Compound, Space group, System, Theory, Remark, Result, experiment
Bi2GaIn, C2/m, -, DFT-PBEsol, -, bulk modulus 46 GPa, -
Cu3TiO4, P2/m, "neutral copper vacancy (site 3 of 3), 32-atom simulation cell", r²SCAN+D3(BJ), -, computed widest gap near the Fermi level 0.277 eV; computed gap between filled and empty levels 0.000 eV, "undoped Cu3TiO4 (phase not stated): optical gap = 2.15 eV ((Ahν)^1/2 plot, UV-Vis DRS Tauc plot)"
Zr3NO, R-3, "(0001) face, 10.4 Å thick layer", DFT-r2SCAN, -, mean distance to the nearest neighbour 2.178 Å; distance between the film's outermost nuclei 9.689 Å; shortest distance between two atoms 2.082 Å, -
In5Ir, I4/mcm, -, PET-OMat-S (machine-learned potential), -, volume 23.2 Å³ per atom, -
ZnPd3Mg2, P4/mmm, "(110) face, 4.2 Å thick layer", WC, -, work function 4.14 eV, -
Zn3AuNi, P21/m, "(010) face, 5.5 Å thick layer", DFT-r2SCAN, -, mean distance to the nearest neighbour 2.530 Å; distance between the film's outermost nuclei 3.731 Å; shortest distance between two atoms 2.440 Å, -
Ni7Co, P-6m2, "copper dopant on a nickel site (site 1 of 3), substituted fraction x = 1/21", DFT-r2SCAN, -, density of states within about 0.4 eV of the Fermi level 1.257 states/eV per atom; spin polarisation near the Fermi level -77.49 %; net spin moment of the cell 20.13 μB; largest spin moment on one atom 2.060 μB, -
barium titanate, C2/c, "(001) face, 11.9 Å thick layer", DFT-PBEsol, -, ionization energy 5.62 eV, -
MoTa2Ti, Immm, "tin dopant on a tantalum site, substituted fraction x = 1/18", DFT-PBEsol, "doubtful: the average over energy may be far from the value at the Fermi level itself, and can even change the other way", density of states within about 0.4 eV of the Fermi level 1.079 states/eV per atom, -
AlAg2Y3, P-3m1, "(10-10) face, 17.5 Å thick layer", DFT-PBEsol, -, work function 3.07 eV, -
CuAg, Cmmm, "(001) face, 6.9 Å thick layer", DFT (LDA), doubtful: it includes the strain energy of another functional's geometry, surface energy 1.86 J/m², -
Al4GaP2As3, Imm2, "(100) face, 5.9 Å thick layer", PET-OMat-S (machine-learned potential), -, surface energy 0.78 J/m², -
Ni4YP2, P42/mnm, "(001) face, 8.9 Å thick layer", DFT-PBEsol, -, work function 4.23 eV, -
Ru2RhAl3, P4/mmm, "(110) surface, 4.2 Å film", DFT-PBEsol, -, work function 4.82 eV, -
V2TiHf2N5, R3m, "oxygen dopant on a nitrogen site (site 1 of 5), substituted fraction x = 1/20", DFT-PBEsol, -, density of states within about 0.4 eV of the Fermi level 0.471 states/eV per atom; spin polarisation near the Fermi level 1.17 %; largest spin moment on one atom 0.851 μB, -
Al4Cu4Mo3, Cm, "gold dopant on a copper site (site 4 of 4), substituted fraction x = 1/12", optB88-vdW, doubtful: it includes the strain energy of another functional's geometry, substitution energy 0.06 eV, -